Calculated properties

crystal; case; functional; remark; O K-edge onset energy (σ = 0.25 Mb) [eV]; centroid energy of the O K-edge absorption spectrum between 528 and 548 eV [eV]; X-ray absorption peak energy Ep (O K edge, 1st of 2 peaks) [eV]; O K-edge absorption peak energy (2nd of 2 peaks) [eV]
low-density amorphous InGaZnO4 (5.24 g/cm³); "O atom (of a hydroxyl; neighbours Ga at 2.09 Å (which has 5 O), Ga at 2.10 Å (5 O), Zn at 2.15 Å (4 O); H at 0.968 Å; 0.97 Å from the defect) at interstitial H (charge +1; as a hydroxyl; nearest metals Ga at 2.4 Å, Ga at 2.5 Å, Ga at 2.5 Å, Ga at 2.6 Å and Zn at 2.8 Å), 1 eV broadening, energy scale calibrated to ZnO's measured peak"; LAK with a full core hole on r2SCAN geometries; "such values missed their lab check; a learned potential made the glass"; 533.70; 539.52; 535.8; 542.5